With diffusion Monte Carlo on cohesion (with LDA's fixed nodes), we obtain for CNS$_2$F$_5$ [P$\bar{1}$, No. 2] a cohesive energy E$_{coh}$ from diffusion quantum Monte Carlo of 3.43 eV atom⁻¹.
With diffusion Monte Carlo on cohesion (with LDA's fixed nodes), we obtain for (NH4)2S5 [P21/c] a cohesive energy E$_{coh}$ from diffusion quantum Monte Carlo of 3.14 eV atom⁻¹.
Calculations on BaSr$_2$O$_3$ [Fddd, No. 70] with diffusion Monte Carlo on cohesion (with LDA's fixed nodes) yield a cohesive energy E$_{coh}$ from diffusion quantum Monte Carlo of 5.13 eV atom⁻¹.
Calculations on calcium oxide [Pm$\bar{3}$m, No. 221] with diffusion Monte Carlo on cohesion (with LDA's fixed nodes) yield a cohesive energy E$_{coh}$ from diffusion quantum Monte Carlo of 5.00 eV atom⁻¹. In experiments on CaO (Fm-3m), the cohesive energy is 1062 kJ/mol, or 5.503 eV per atom (standard enthalpy of atomisation).
Calculations on RbNaZrS$_3$ [C2/c, No. 15] with diffusion Monte Carlo on cohesion (with LDA's fixed nodes) yield a cohesive energy E$_{coh}$ from diffusion quantum Monte Carlo of 4.43 eV atom⁻¹.
Calculations on KC$_3$O$_5$N$_4$H [P2$_1$/c, No. 14] with diffusion Monte Carlo on cohesion (with LDA's fixed nodes) yield a cohesive energy E$_{coh}$ from diffusion quantum Monte Carlo of 4.44 eV atom⁻¹.
With diffusion Monte Carlo on cohesion (with LDA's fixed nodes), we obtain for alpha-tin monosulfide [Pnma, No. 62] a cohesive energy E$_{coh}$ from diffusion quantum Monte Carlo of 3.63 eV atom⁻¹. When SnS (Pnma) is measured, the cohesive energy is 682 kJ/mol (heats of formation).
With diffusion Monte Carlo on cohesion (with LDA's fixed nodes), we obtain for beta-silicon nitride [P6$_3$/m, No. 176] a cohesive energy E$_{coh}$ from diffusion quantum Monte Carlo of 6.11 eV atom⁻¹. When Si3N4 (hexagonal) is measured, the cohesive energy is 5.93 eV per atom (atomization energy from thermochemical data at 298 K).
Calculations on Al$_2$CTe [I$\bar{4}$2d, No. 122] with diffusion Monte Carlo on cohesion (with LDA's fixed nodes) yield a cohesive energy E$_{coh}$ from diffusion quantum Monte Carlo of 4.57 eV atom⁻¹.
With diffusion Monte Carlo on cohesion (with LDA's fixed nodes), we obtain for Mg2Si2As3P [C2] a cohesive energy E$_{coh}$ from diffusion quantum Monte Carlo of 3.49 eV atom⁻¹.
With diffusion Monte Carlo on cohesion (with LDA's fixed nodes), we obtain for YSb3S6 [P21/m] a cohesive energy E$_{coh}$ from diffusion quantum Monte Carlo of 3.734 eV atom⁻¹.
Calculations on pyrite-type magnesium ditelluride [Pa$\bar{3}$, No. 205] with diffusion Monte Carlo on cohesion (with LDA's fixed nodes) yield a cohesive energy E$_{coh}$ from diffusion quantum Monte Carlo of 2.86 eV atom⁻¹.
Calculations on α-lithium nitride with diffusion Monte Carlo on cohesion (with LDA's fixed nodes) yield a cohesive energy E$_{coh}$ from diffusion quantum Monte Carlo of 2.84 eV atom⁻¹.
With diffusion Monte Carlo on cohesion (with LDA's fixed nodes), we obtain for Y$_4$Zr$_3$O$_{12}$ [P$\bar{1}$, No. 2] a cohesive energy E$_{coh}$ from diffusion quantum Monte Carlo of 7.52 eV atom⁻¹.
With diffusion Monte Carlo on cohesion (with LDA's fixed nodes), we obtain for CsClO3 [R3m] a cohesive energy E$_{coh}$ from diffusion quantum Monte Carlo of 2.77 eV atom⁻¹.
Calculations on beta-TeI [C2/m] with diffusion Monte Carlo on cohesion (with LDA's fixed nodes) yield a cohesive energy E$_{coh}$ from diffusion quantum Monte Carlo of 1.844 eV atom⁻¹.
With diffusion Monte Carlo on cohesion (with LDA's fixed nodes), we obtain for Sr$_2$Mg(CO$_3$)$_3$ [P31c, No. 159] a cohesive energy E$_{coh}$ from diffusion quantum Monte Carlo of 5.83 eV atom⁻¹.
Calculations on CaAs$_2$O$_6$ [P$\bar{3}$1m, No. 162] with diffusion Monte Carlo on cohesion (with LDA's fixed nodes) yield a cohesive energy E$_{coh}$ from diffusion quantum Monte Carlo of 4.74 eV atom⁻¹.
Calculations on beta-calcium nitride with diffusion Monte Carlo on cohesion (with LDA's fixed nodes) yield a cohesive energy E$_{coh}$ from diffusion quantum Monte Carlo of 3.88 eV atom⁻¹.
Calculations on potassium telluride [Fm$\bar{3}$m, No. 225] with diffusion Monte Carlo on cohesion (with LDA's fixed nodes) yield a cohesive energy E$_{coh}$ from diffusion quantum Monte Carlo of 2.66 eV atom⁻¹. Experimentally, it has a cohesive energy of 2.52 eV per atom (heats of formation).
With diffusion Monte Carlo on cohesion (with LDA's fixed nodes), we obtain for Na8As2Se [C2/m] a cohesive energy E$_{coh}$ from diffusion quantum Monte Carlo of 2.27 eV atom⁻¹.
Calculations on BaSc$_2$(SeO$_3$)$_4$ [P$\bar{1}$, No. 2] with diffusion Monte Carlo on cohesion (with LDA's fixed nodes) yield a cohesive energy E$_{coh}$ from diffusion quantum Monte Carlo of 4.68 eV atom⁻¹.
With diffusion Monte Carlo on cohesion (with LDA's fixed nodes), we obtain for cesium antimony bromide [P$\bar{3}$m1, No. 164] a cohesive energy E$_{coh}$ from diffusion quantum Monte Carlo of 2.80 eV atom⁻¹.
Calculations on Ba$_6$ZrS$_8$ [Fm$\bar{3}$m, No. 225] with diffusion Monte Carlo on cohesion (with LDA's fixed nodes) yield a cohesive energy E$_{coh}$ from diffusion quantum Monte Carlo of 5.02 eV atom⁻¹.
Calculations on RbSc$_5$S$_8$ [C2/m, No. 12] with diffusion Monte Carlo on cohesion (with LDA's fixed nodes) yield a cohesive energy E$_{coh}$ from diffusion quantum Monte Carlo of 5.24 eV atom⁻¹.
Calculations on BaSrSiS4 [P21/m] with diffusion Monte Carlo on cohesion (with LDA's fixed nodes) yield a cohesive energy E$_{coh}$ from diffusion quantum Monte Carlo of 4.71 eV atom⁻¹.
Calculations on Mg$_2$Si$_5$N$_8$ [Pmn2$_1$, No. 31] with diffusion Monte Carlo on cohesion (with LDA's fixed nodes) yield a cohesive energy E$_{coh}$ from diffusion quantum Monte Carlo of 5.566 eV atom⁻¹.
Calculations on antimony [I$\bar{4}$3m, No. 217] with diffusion Monte Carlo on cohesion (with LDA's fixed nodes) yield a cohesive energy E$_{coh}$ from diffusion quantum Monte Carlo of 2.34 eV atom⁻¹. As measured, Sb (rhombohedral, R-3m) has a cohesive energy of 2.75 eV per atom.
With diffusion Monte Carlo on cohesion (with LDA's fixed nodes), we obtain for ScB3O6 [Ibam] a cohesive energy E$_{coh}$ from diffusion quantum Monte Carlo of 6.75 eV atom⁻¹.
Calculations on Ba$_5$Sb$_3$H [I4/mcm, No. 140] with diffusion Monte Carlo on cohesion (with LDA's fixed nodes) yield a cohesive energy E$_{coh}$ from diffusion quantum Monte Carlo of 3.31 eV atom⁻¹.
Calculations on NaZnAs [P4/nmm] with diffusion Monte Carlo on cohesion (with LDA's fixed nodes) yield a cohesive energy E$_{coh}$ from diffusion quantum Monte Carlo of 2.25 eV atom⁻¹.
With diffusion Monte Carlo on cohesion (with LDA's fixed nodes), we obtain for Ba2H3I [P-3m1] a cohesive energy E$_{coh}$ from diffusion quantum Monte Carlo of 3.13 eV atom⁻¹.